{"compound": "second transition state in the aqueous cleavage of the Si-O bond of Si(CH3)3-OSi(OH)3 (a cluster model of a silylated oxide or low-k film) by HF2⁻", "system": "3 further explicit waters, etchant at 1 mol/L, associative path; at this point: Si-O breaks and H transfer", "method": "B3LYP-D4/C-PCM", "Si-O distance (bond to the leaving group) [Å]": 2.103, "magnitude of the imaginary frequency [cm-1]": 105}
{"compound": "wurtzite aluminium nitride", "system": "Taᵢ defect", "method": "r2SCAN with HSE06 band edges", "remark": "a lower state may be missing; an unsure finite-size correction", "zero phonon line (hole capture at charge +2) [eV]": 3.03, "relaxation energy (hole capture at charge +2) [eV]": 0.65, "mean phonon energy (hole capture at charge +2) [meV]": 82, "lower bound on the Huang Rhys factor (hole capture at charge +2)": 8.0, "classical barrier to nonradiative capture (hole capture at charge +2) [eV]": 2.17, "emission width at 300 K (hole capture at charge +2) [eV]": 0.57}
{"compound": "clean (001) surface of GaAs in the c(4×4)β structure", "system": "reaction PH2C(CH3)3(g) → PHC(CH3)3* + H* (dissociative adsorption) at the two atoms of one dimer (bare As and bare As), the block's central dimer, A_cell = 1.28 nm²", "method": "r2SCAN+rVV10", "P-As distance at the transition state (a bond that the reaction forms) [Å]": 2.52, "H-As distance at the transition state (a bond that the reaction forms) [Å]": 1.66, "P-H distance at the transition state (a bond that the reaction breaks) [Å]": 1.92, "lower bound on the transition state's imaginary frequency [cm-1]": 534}
{"compound": "Al(CH₃)₂F* → Al(CH₃)₂* + F* on Mo(321)", "method": "harmonic transition-state theory on r2SCAN+rVV10//rev-vdW-DF2", "remark": "the same calculation in rev-vdW-DF2 missed its lab check on barriers", "log10 of the forward rate constant in s⁻¹ (200 °C)": 10.7, "log10 of the forward rate constant in s⁻¹ (300 °C)": 11.2, "log10 of the forward rate constant in s⁻¹ (400 °C)": 11.5, "log10 of the backward rate constant in s⁻¹ (300 °C, per site at unit coverages)": 7.4, "log10 of the reaction probability per collision from the gas (300 °C)": 0.0}
{"compound": "Si₀.₅Ge₀.₅(100)-(2×1):H with one H per dimer atom", "system": "surface Si atom (bonded to Si and 2 Ge, and to O of the adsorbate; 0.1 Å below the adsorbate-free surface's top heavy atom) beside reacted acetic acid (turned into C2H5O2 (with H from the slab, on Si)), adsorption density 0.82 nm⁻²", "method": "r2SCAN on r2SCAN+rVV10 geometries", "remark": "one random arrangement of the alloy; other products may be lower", "Bader charge of Si (ground state) [e]": 1.05, "Bader charge of Si (with the core hole, counting its charge) [e]": 0.19}
{"compound": "the reaction cyclo[CH(SiCl2)CHCHCHCH]* → (Cp)* + SiCl2* on Ni/Si-terminated NiSi(111)", "method": "RPBE//rev-vdW-DF2", "remark": "the barrier may be too low, as DFT didn't follow the whole path", "activation barrier from the adsorbed reactant [eV]": 0.43}
{"compound": "clean (0001) surface of cobalt", "system": "reaction Ti(NMe2)4 → C8H23N4Ti* + H* (by C-H scission; Ti(NMe2)4 = tetrakis(dimethylamido)titanium), 0.84 nm² of surface per supercell", "method": "r2SCAN+rVV10", "remark": "crowded by its periodic images", "Bader charge of the reacting Co atom at the transition state [e]": 0.06, "Bader charge of the reacting C atom at the transition state [e]": 0.22, "Bader charge of the reacting H atom at the transition state [e]": -0.12}
{"compound": "HF adsorbed on silicon (100)-(2×1) terminated with one Br per dimer atom", "system": "adsorbed as the whole molecule, 0.85 per square nanometre", "method": "RPA@PBEsol//r2SCAN+rVV10", "remark": "not checked against measurements", "adsorption energy (negative if bound) [eV]": -0.04}